{"formula": "Na5GaGe2", "sg": "P21/m", "case": "(100) surface, 11.1 Å film", "xc": "HISS", "remark": "doubtful: it includes the strain energy of another functional's geometry", "surface formation energy [J/m²]": 0.36}
{"formula": "monoclinic Ca2Sr5", "sg": "C2/c", "case": "(001)-oriented surface, 5.3 Å film", "xc": "v2-sregTM", "WF [eV]": 2.57}
{"formula": "Nb3WMo2", "sg": "Cmmm", "xc": "HSE12", "D(E) averaged from about 0.4 eV below to about 0.4 eV above E_F [states/eV per atom]": 0.569}
{"formula": "CdS", "sg": "P42/mnm", "case": "(100) surface, 10.6 Å film", "xc": "BEEF-vdW", "remark": "doubtful: it includes the strain energy of another functional's geometry", "surface formation energy [J/m²]": 0.29}
{"formula": "tetragonal GaCd2AgO4", "sg": "I-42m", "xc": "r²SCAN", "remark": "doubtful: the average over energy may be far from the value at the Fermi level itself, and can even change the other way", "D(E) averaged from about 0.4 eV below to about 0.4 eV above E_F [states/eV per atom]": 0.236}
{"formula": "trigonal Zn2CdMgS4", "sg": "P3m1", "xc": "r²SCAN", "unit cell dimension a [Å]": 3.934, "lattice parameter c [Å]": 12.96}
{"formula": "monoclinic Zn3SeTe2", "sg": "Cc", "case": "(010)-oriented surface, 6.3 Å film", "xc": "PBEsol", "ionization energy [eV]": 5.23}
{"formula": "CaAg11Zn", "sg": "P-1", "case": "neutral Zn-on-Ag antisite (next to 12 Ag, 1 Ca and 1 Zn), 26-atom cell", "xc": "BEEF-vdW", "D(E) averaged from about 0.4 eV below to about 0.4 eV above E_F [states/eV per atom]": 0.322}
{"formula": "Ti4NbGe3", "sg": "I4/mcm", "xc": "r²SCAN", "unit cell dimension a [Å]": 10.03, "lattice parameter c [Å]": 5.128, "density [g/cm³]": 6.466, "nearest-neighbor distance averaged over all atoms [Å]": 2.623, "smallest interatomic separation [Å]": 2.564}
{"formula": "CdAl4Sb4S", "sg": "R3m", "case": "(11-20) surface, 6.5 Å film", "xc": "PBEsol", "surface formation energy [J/m²]": 0.59}
{"formula": "hexagonal AlTa2ZrC2", "sg": "P6_3/mmc", "case": "neutral Zr antisite on the Al site (ZrAl), 48-atom cell", "xc": "HSE03", "remark": "doubtful: the average over energy may be far from the value at the Fermi level itself, and can even change the other way", "D(E) averaged from about 0.4 eV below to about 0.4 eV above E_F [states/eV per atom]": 0.273}
{"formula": "tetragonal Ni2TiSc", "sg": "P4/mmm", "case": "(110)-oriented surface, 4.3 Å film", "xc": "LDA", "D(E) averaged from about 0.2 eV below to about 0.2 eV above E_F [states/eV per atom]": 1.084}